Calculated properties

Calculations on a Ga vacancy near the interface of Al2O3 on GaN(0001) (interface 2: N-polar GaN(000-1) against Al2O3, site 4.2 Å into GaN with 4 N neighbours) with HSE06 hybrid DFT (remark: one site in one model; this method missed its lab check) yield a vertical charge transition level above the GaN VBM (charge -1 → -2) of 2.45 eV, a reorganisation energy released in charge state -2 after vertical charge transition from -1 of 0.65 eV, a vertical charge transition level above the GaN VBM (charge -2 → -1) of 1.23 eV, a reorganisation energy released in charge state -1 after vertical charge transition from -2 of 0.57 eV and a mass-weighted displacement ΔQ between charge states -1 and -2 of 1.8 amu^½ Å. Calculations on an N vacancy near the pseudomorphic Al0.25Ga0.75N/GaN(0001) interface (4.1 Å into the Al0.25Ga0.75N from interface 2, the N face, (000-1), of GaN against Al0.25Ga0.75N, at a site bonded to 1 Al + 3 Ga) with HSE06 hybrid DFT (remark: one site in one model; this method missed its lab check) yield a vertical charge transition level above the GaN VBM (charge +1 → 0) of 3.71 eV, a reorganisation energy released in charge state 0 after vertical charge transition from +1 of 0.62 eV, a vertical charge transition level above the GaN VBM (charge 0 → +1) of 2.24 eV, a reorganisation energy released in charge state +1 after vertical charge transition from 0 of 0.84 eV and a mass-weighted displacement ΔQ between charge states +1 and 0 of 2.9 amu^½ Å. With HSE06 hybrid DFT, we obtain for an N vacancy near the interface of Si3N4 on polar GaN surfaces (a-Si3N4/GaN(0001) Ga-face, interface 1, 1.2 Å into the a-Si3N4, site bonded to 1 Ga and 2 Si) (remark: one site in one model; a metastable level; this method missed its lab check) a vertical charge transition level above the GaN VBM (charge +3 → +2) of 2.87 eV, a reorganisation energy released in charge state +2 after vertical charge transition from +3 of 1.71 eV and a mass-weighted displacement ΔQ between charge states +3 and +2 of 4.2 amu^½ Å. With HSE06 hybrid DFT, we obtain for a near-interface N-Ga3 dangling bond for SiO2 on GaN(1-100) (at a depth of 1.0 Å in the GaN from interface 1) (remark: one site in one model; this method failed its lab check on Si and SiC) a vertical charge transition level above the GaN VBM (charge 0 → -1) of 2.21 eV, a reorganisation energy released in charge state -1 after vertical charge transition from 0 of 0.79 eV, a vertical charge transition level above the GaN VBM (charge -1 → 0) of 0.66 eV, a reorganisation energy released in charge state 0 after vertical charge transition from -1 of 0.75 eV and a mass-weighted displacement ΔQ between charge states 0 and -1 of 2.1 amu^½ Å. Calculations on an N vacancy near the interface of pseudomorphic Al0.5Ga0.5N on GaN(0001) (6.2 Å into the GaN from interface 2, the N face, (000-1), of GaN against Al0.5Ga0.5N, at a site bonded to 4 Ga) with HSE06 hybrid DFT (remark: one site in one model; this method missed its lab check) yield a vertical charge transition level above the GaN VBM (charge +1 → 0) of 3.73 eV, a reorganisation energy released in charge state 0 after vertical charge transition from +1 of 0.61 eV, a vertical charge transition level above the GaN VBM (charge 0 → +1) of 2.29 eV, a reorganisation energy released in charge state +1 after vertical charge transition from 0 of 0.83 eV and a mass-weighted displacement ΔQ between charge states +1 and 0 of 3.3 amu^½ Å. With HSE06 hybrid DFT, we obtain for a near-interface N-Ga3 dangling bond for HfO2 on GaN(0001) (d = 1.3 Å into GaN, interface 2: N-polar GaN(000-1)/HfO2) (remark: one site in one model; a metastable level; this method failed its lab check on Si and SiC; includes rebonding) a vertical charge transition level above the GaN VBM (charge 0 → -1) of 2.43 eV, a reorganisation energy released in charge state -1 after vertical charge transition from 0 of 0.95 eV, a vertical charge transition level above the GaN VBM (charge -1 → 0) of 0.56 eV, a reorganisation energy released in charge state 0 after vertical charge transition from -1 of 0.93 eV and a mass-weighted displacement ΔQ between charge states 0 and -1 of 8.6 amu^½ Å.